| crystal | case | theory | remark | harmonic wavenumber (intensity-weighted mean) [cm-1] |
|---|---|---|---|---|
| α-cristobalite SiO2(101) with 4.9 single silanols per nm² | band of the umbrella of CH3 bonded to N (6 modes per cell) at the reacting site after the step Zn-O-H* + Hf(NMe2)4 → Zn-O-Hf(NMe2)3* + HNMe2 (earlier: ZnMe2 binds at O-H and loses Me as CH4, then H2O replaces the grafted group's Me with OH, releasing CH4), 1.6 nm² cell | GGA-PBEsol | such values missed their lab check in r2SCAN+rVV10; the product may have lower forms | 1389 |